First-principles data

ωB97M-V/SMD//B3LYP-D4 run on first transition structure for hydrolytic Si–N bond scission aided by H3PO4 in Si(NH2)F2-NH2 (a molecular model of silicon nitride) in aqueous medium, 3 further explicit waters, etchant at 1 mol/L, associative path; at this point: Si-O forms and H transfer finished: Si-N Wiberg bond order (bond to the leaving group) = 0.67, intrinsic atomic orbital charge on the central Si = 2.00 e, intrinsic atomic orbital charge on the leaving N = -0.92 e
harmonic transition-state theory on r²SCAN+rVV10//rev-vdW-DF2 run on SiI2N(C(CH3)(NCH3))(CH3)* → Me-amd* + SiI2* on the Si-terminated NiSi2(111) surface, Me-amd: N,N'-dimethylacetamidinate (remark: the same calculation in rev-vdW-DF2 missed its lab check on barriers; a reactant or product has no intact minimum) finished: log10 of the forward rate constant in s⁻¹ (200 °C) = 4.9, log10 of the forward rate constant in s⁻¹ (300 °C) = 6.4, log10 of the forward rate constant in s⁻¹ (400 °C) = 7.3
harmonic transition-state theory on RPBE//rev-vdW-DF2 run on reaction HF* → F* + H* on Si-terminated tetragonal MoSi2(112) precovered with 14.5 F per nm², 1.24 nm² cell (remark: the layer has a lower arrangement that the search missed; the surface itself rearranges; the layer rearranges into a higher form than its reference, and a lower one may exist; may include a further rebuilding of the surface) finished: log10 of the reaction probability per collision from the gas (300 °C, if the layer doesn't block it) = -13.0
HSE06 ΔSCF on r²SCAN geometries run on amorphous In-Ga-O with In:Ga = 2:1, In atom (with a share of the trapped electrons; neighbours O at 2.12, 2.18, 2.34 and 2.49 Å; nearest metal In at 2.79 Å; 3.41 Å from the defect) at interstitial H (charge -1; as a hydroxyl; nearest metals Ga at 2.4 Å, In at 2.4 Å, Ga at 2.4 Å, In at 2.7 Å and Ga at 2.7 Å) (remark: not checked against measurements; a learned potential made the glass; the structure isn't a minimum in HSE06; metals trap two of the electrons, and in HSE06 such forms are almost never as stable as charge +1; without the cell's charged background, about 0.2 eV higher per unit of positive charge) finished: core-level In 3d binding-energy shift (relative to its element's mean in the defect-free film) = -0.20 eV
rev-vdW-DF2 run on H atom adsorbed on Ru(0001) at a H precoverage of 13.8 nm⁻², 1.02 nm² cell finished: shortest bond from adsorbate H to surface Ru = 1.88 Å
transition-state theory on optB88-vdW//r²SCAN+rVV10 run on bare (110) face of tungsten, reaction [C8H18O3P]H* + HfCp(NMe2)3 → [C8H18O3P]Hf(C5H5)(NMe2)2* + HNMe2 (HfCp(NMe2)3 = (cyclopentadienyl)tris(dimethylamido)hafnium) at a full inhibitor layer of octylphosphonic acid (bound by OctPO3H2 → PC8H18O3* + ½ H2; 5.4 per nm²), 1.48 nm² cell, gas at 10 Pa (remark: not checked against measurements; from a constrained structure, not a true saddle; with estimated vibrations) finished: Arrhenius activation energy of the reaction from the adsorbed state (250 °C) = 9.76 eV, log10 of the rate constant of the reaction from the adsorbed state in s⁻¹ (250 °C) = -85.8, log10 of the reaction probability per collision (250 °C) = -98.1
r²SCAN+rVV10//rev-vdW-DF2 run on bond scission of adsorbed CH2C(O)CCHCHC that gives CHC(O)CCHCHC* and H* on rhodium (211) (remark: the same calculation in rev-vdW-DF2 missed its lab check; the slab's lower magnetic state isn't used) finished: activation barrier from the adsorbed reactant = 0.74 eV
LC-ωPBE-D3(BJ)/SMD//B3LYP-D4 run on the aqueous cleavage of the Si-Si bond of Si(OH)3-SiH2OH (a cluster model of silicon) by HF, 3 further explicit waters, etchant at 1 mol/L, associative path (remark: this method missed its lab check) finished: Gibbs energy of the product complex relative to the separated reactants (25 °C) = -114.9 kJ/mol
transition-state theory with Eckart tunneling on PBE0-D3(BJ)//ωB97X-D3(BJ) run on the gas-phase addition MoO2F2 + H2O → MoO(OH)2F2 (remark: not checked against measurements; may be far slower at low pressure) finished: log10 of the rate constant in cm³ molecule⁻¹ s⁻¹ (100 °C, high-pressure limit) = -20.8, log10 of the rate constant in cm³ molecule⁻¹ s⁻¹ (200 °C, high-pressure limit) = -19.4, log10 of the rate constant in cm³ molecule⁻¹ s⁻¹ (300 °C, high-pressure limit) = -18.4, log10 of the rate constant in cm³ molecule⁻¹ s⁻¹ (400 °C, high-pressure limit) = -17.7
HSE06 on r²SCAN geometries run on a-InGaZnO4 obtained at a quenching rate of 270 K ps⁻¹, O atom (bonded to 1 In and 3 Ga; to 1 In and 2 Ga without the defect; 2.51 Å from the defect) at interstitial H (charge -1; as H on metal; nearest metals Ga at 1.7 Å, Zn at 1.8 Å, Zn at 2.6 Å, In at 3.0 Å and Ga at 3.1 Å) (remark: such values missed their lab check; a learned potential made the glass; usually not the lowest form at this charge) finished: quadrupole coupling C_Q of ¹⁷O = -2.28 MHz
r²SCAN+rVV10 in VASP run on Fe_4 cluster on monolayer MoS2, unreacted with the surface (remark: this method missed its lab check; the flat form isn't level) finished: energy of the heaped or upright form less the flat-lying form = -0.78 eV
DFT (r2SCAN) run on amorphous oxide with a metal composition of In:Ga:Zn = 1:1:4, Zn atom (bonded to 4 O; 2.68 Å from the defect) at an O vacancy holding two H (charge 0; as two H on metals; the missing O was bonded to 2 Ga and 1 Zn; nearest metals Zn at 1.9 Å, Ga at 1.9 Å, Ga at 2.1 Å, Ga at 3.0 Å and Ga at 3.1 Å) (remark: such values missed their lab check; a learned potential made the glass; includes a lasting rearrangement of the glass) finished: quadrupole coupling C_Q of ⁶⁷Zn = 36.3 MHz, field-gradient asymmetry η = 0.16
r²SCAN+rVV10 with HSE06 band edges run on α-As2Se3, Sb atom occupying an As lattice site (Sb_As), on the 4e site with 3 Se neighbours at a mean 2.43 Å, in the growth that favours it most, with chemical potentials relative to the elements of -0.38 eV for Sb and 0 eV for As (remark: not checked against measurements) finished: formation energy with Fermi level at valence band top (charge 0) = 0.11 eV, formation energy with Fermi level at valence band top (charge -2) = 4.11 eV, formation energy with Fermi level in mid gap = 0.11 eV
r²SCAN+rVV10//PBE0-D3(BJ) run on gas-phase reaction Ir(MeCp)(cod) → Ir(cyclo[CH2CH2CHCHCH2CHCHCH])(MeCp) + H, cod: 1,5-cyclooctadiene (remark: not checked against measurements) finished: reaction enthalpy at 298 K = 359.6 kJ/mol
harmonic transition-state theory on rev-vdW-DF2 run on the reaction cyclo[CH(Si)CHCHCHCH]* → (Cp)* + Si* on Si-terminated MnP-type RhSi(011) (axes b < a < c) (remark: this method missed its lab check on barriers) finished: log10 of the forward rate constant in s⁻¹ (200 °C) = 9.9, log10 of the forward rate constant in s⁻¹ (300 °C) = 10.5, log10 of the forward rate constant in s⁻¹ (400 °C) = 11.0, log10 of the backward rate constant in s⁻¹ (300 °C, per site at unit coverages) = 9.0
hybrid DFT (HSE06) run on monoclinic ZrO2, Cu atom occupying a Zr lattice site (Cu_Zr), charge +2, spin 3/2, about C1 symmetry, nucleus: O with 1 Cu at 1.84 Å and 2 Zr at 2.36 to 2.42 Å, with the most spin (remark: a lower, rearranged state exists; the ground state is unsure) finished: principal ¹⁷O hyperfine value (smallest in size) = 21.2 MHz, principal ¹⁷O hyperfine value (middle in size) = 22.5 MHz, principal ¹⁷O hyperfine value (largest in size) = -107 MHz, core-polarization part of the isotropic ¹⁷O hyperfine coupling = 39.6 MHz